Simulation summary

With DFT (PBEsol), we obtain for tetragonal Ba2FeNbO6 (P4/mmm, No. 123) (remark: not the ground state) a density of states within about 0.4 eV of the Fermi level of 0.233 states/eV per atom, a spin polarisation near the Fermi level of -36.69 % and a largest spin moment on one atom of 3.105 μB.
Calculations on Nb substituting for Ti in TiSnSe4 (P-3m1) (under +1% of biaxial strain in the (0001) plane, 1 in 4) with DFT (PBE) yield a density of states within about 0.4 eV of the Fermi level of 0.321 states/eV per atom.
With DFT (PBE), we obtain for a neutral Pt interstitial in PtTe (R-3m) (28-atom cell) a density of states within about 0.4 eV of the Fermi level of 0.445 states/eV per atom.
With DFT (PBEsol), we obtain for a nitrogen-for-hydrogen substitution in tetragonal Li4RhH4 (I4/m, No. 87) (1 of 16 replaced) a density of states within about 0.4 eV of the Fermi level of 0.135 states/eV per atom.
With DFT (PBEsol), we obtain for a neutral aluminum vacancy (site 2 of 4) in orthorhombic Nb3Al5 (Pmmm, No. 47) (32 atoms per supercell) a density of states within about 0.4 eV of the Fermi level of 0.501 states/eV per atom.
With DFT (PBEsol), we obtain for rhombohedral CoPd2Ni (R3m, No. 160) a density of states within about 0.4 eV of the Fermi level of 1.304 states/eV per atom, a spin polarisation near the Fermi level of -61.15 % and a largest spin moment on one atom of 1.988 μB.
With DFT-LDA, we obtain for a neutral tellurium self-interstitial in trigonal MnTe (P-3m1, No. 164) (36 atoms per supercell) a density of states within about 0.4 eV of the Fermi level of 0.483 states/eV per atom, a spin polarisation near the Fermi level of -1.67 %, a net spin moment of the cell of 1.054 μB and a largest spin moment on one atom of 4.179 μB.
Calculations on tetragonal TiRuO4 (P-42_1m, No. 113) with SCAN yield a density of states within about 0.4 eV of the Fermi level of 0.474 states/eV per atom.
Calculations on Na substituting for Hf in HfZrCN (P3m1) (1 in 9) with r2SCAN meta-GGA yield a density of states within about 0.4 eV of the Fermi level of 0.272 states/eV per atom.
Calculations on a nitrogen-for-sulfur substitution (site 3 of 3) in trigonal TaWS3Te (P3m1, No. 156) (x_N = 8.33%) with optB88-vdW yield a density of states within about 0.4 eV of the Fermi level of 0.407 states/eV per atom.
Calculations on Co5AgPd (P21/m) with DFT-LDA yield a density of states within about 0.4 eV of the Fermi level of 1.105 states/eV per atom, a spin polarisation near the Fermi level of -65.36 % and a largest spin moment on one atom of 1.689 μB.
Calculations on trigonal ordered Sn0.25Ge0.75 (P3m1, No. 156) with DFT (PBE) yield a density of states within about 0.4 eV of the Fermi level of 0.094 states/eV per atom.